Crystal; Space group; System; Theory; Result; lab value
Ho₄Zr₃O₁₂; P-1; -; HSE06 hybrid DFT; BTE-calculated κ_latt in the direction of easiest heat flow at 300 K (DFT-HSE06) 6.63 W/(m·K); -
MgCdSi₂P₄; I-4; -; HSE06 hybrid DFT; calculated band gap 2.12 eV; -
Ga₄As₂O₉; Pbam; -; r2SCAN meta-GGA; "κL along a at 300 K (BTE, r2SCAN) 4.28 W/(m·K); lattice thermal conductivity along the b axis at 300 K (BTE, r2SCAN) 4.76 W/(m·K); lattice thermal conductivity along [001] at 300 K obtained by solving the BTE with r2SCAN force constants 6.11 W/(m·K); Λ at κ_cum/κL = 0.5 (r2SCAN phonon BTE, 300 K) 81.5 nm; direction-averaged phonon thermal conductivity of the isotopically pure crystal at 300 K from the Boltzmann transport equation with r2SCAN 5.08 W/(m·K); four-phonon contribution to the total scattering rate of heat-carrying phonons at 300 K (BTE, r2SCAN) 19.0 %"; -
Sn₄SbTe₃; R-3m; spin-orbit: if heavy; the Boltzmann equation for a metal (on r2SCAN's electron-phonon coupling, with PBEsol's spin-orbit correction); "electron-phonon resistivity ρe-ph at T = 300 K 59.76 micro-ohm cm; r2SCAN electron-phonon resistivity at 300 K in the lowest-resistivity direction, including any SOC correction 58.61 micro-ohm cm; r2SCAN electrical resistivity anisotropy ratio (max/min, including any SOC correction) 1.03; electronic mean free path ℓ at T = 300 K from r²SCAN, with any spin–orbit coupling correction included 4.6 nm; r2SCAN Drude scattering time τ of electrons at 300 K, including any SOC correction 5.2 fs; r2SCAN resistivity of a square wire of width 8 nm at 300 K, including any spin-orbit correction 89.8 micro-ohm cm"; -
LaIrGe₂; Cmcm; -; r2SCAN meta-GGA; E_f -0.89 eV atom⁻¹; -
MgZnPN3; Cc; -; HSE06 hybrid DFT; calculated band gap 4.69 eV; -
PtGeSe; Pca2₁; -; rev-vdW-DF2; "ρ_calc 10.22 g/cm^3; energy relative to competing phases -173 meV atom⁻¹"; density 10.52 g/cm³ (orthorhombic, X-ray density)
YHfN₂; R-3m; -; r2SCAN meta-GGA; "ρ_calc 9.55 g/cm^3; energy relative to competing phases -18 meV atom⁻¹; density of states at the Fermi energy 0.21 per eV per atom"; -
Zn₂InSbO₆; R3; -; r2SCAN, of the electrons alone, at long wavelengths; "birefringence Δn 0.035; real part of the refractive index 2.073"; -
In₄Sb₂S₉; P-3c1; -; r2SCAN meta-GGA; "modulus of rigidity (G) 25 GPa; Young's modulus 67 GPa"; -
ErBiCl6; Amm2; (104) surface; r2SCAN+rVV10; γ_surf 0.19 J/m2; -
CaCrF₅; C2/c; temperature: 300; r2SCAN+U; "four-phonon scattering fraction for heat-carrying modes at 300 K from the Boltzmann transport equation with r2SCAN+U 30.6 %; phonon mean free path at 50% cumulative lattice thermal conductivity at 300 K (BTE, r2SCAN+U) 3.0 nm"; -